DFT results

InGaZnO4 in the amorphous phase, O atom (bonded to 1 In, 2 Ga and 1 Zn; 2.88 Å from the defect) at an O vacancy holding one H (charge +1; as H on metal; the missing O was bonded to 1 In, 1 Ga and 1 Zn; nearest metals Zn at 2.0 Å, Ga at 2.0 Å, In at 2.5 Å, Ga at 2.7 Å and Ga at 3.1 Å) by HSE06 on r²SCAN geometries (remark: such values missed their lab check; a learned potential made the glass) => quadrupole coupling C_Q of ¹⁷O 3.72 MHz
gaseous TaC13H31O5 in the saturated vapor over solid Ta2(OiPr)8(OMe)2, molecular crystal, space group P-1, 1 formula unit per primitive cell by rev-vdW-DF2 (remark: this method missed its lab check on differences between like compounds; melting and decomposition are ignored; this method overstates metal-organics' vapor pressures, on average over tenfold; a very soft mode may overstate the entropy and pressure; this functional's sublimation energies depend on the pseudopotentials) => mole fraction (at the temperature where the vapor pressure is 1 Torr) 0.99
Al3Zr (space group I4/mmm), off-center Ni on Zr's site, D023 structure by RPBE + defect scattering theory (remark: not checked against measurements) => residual resistivity in the dilute limit (averaged over directions) 48.6 μΩ cm per at.%
initially clean β-Si3N4(10-10) surface after adsorption of 6.8 HCl molecules per nm², reaction HCl(g) → HCl(surface, split or whole), 1.32 nm² surface cell by RPBE//r²SCAN+rVV10 (remark: not checked against measurements; a rebuilt layer, which a real surface needn't reach) => mean reaction energy (from zero up to this coverage) -2.15 eV, mean reaction energy (from 4.5 per nm² up to this coverage) -0.11 eV
the gas-phase reaction Zr(N(CH3)2)4 → Zr(N(CH3)2)3(CH3N) + CH3 by a collision-limit estimate on ωB97M(2)//PBE0-D3(BJ) with Lindemann falloff (remark: not checked against measurements) => log10 of an upper bound on the rate constant in s⁻¹ (300 °C, in 100 Pa of N2) -13.0
release of N,N'-dimethylacetamidinate from adsorbed Al(Me-amd)(CH3)2 as Me-amd*, leaving Al(CH3)2*, on Al/Sc-terminated Al3Sc(111), Me-amd: N,N'-dimethylacetamidinate by harmonic transition-state theory on r²SCAN+rVV10//rev-vdW-DF2 (remark: the same calculation in rev-vdW-DF2 missed its lab check on barriers) => log10 of the forward rate constant in s⁻¹ (200 °C) 8.5, log10 of the forward rate constant in s⁻¹ (300 °C) 9.2, log10 of the forward rate constant in s⁻¹ (400 °C) 9.6, log10 of the backward rate constant in s⁻¹ (300 °C, per site at unit coverages) 5.5, log10 of the reaction probability per collision from the gas (300 °C) -0.5
gas-phase reaction BiMe2Br → BiMe2 + Br by PBE0-D3(BJ) (remark: not checked against measurements) => bond dissociation enthalpy at 298 K 281.2 kJ/mol, reaction entropy at 298 K and 1 bar 125 J/(mol K)
gaseous Ge2H6, name: digermane by B2GP-PLYP-D3(BJ)//ωB97X-D3(BJ) => vertical ionization energy 10.30 eV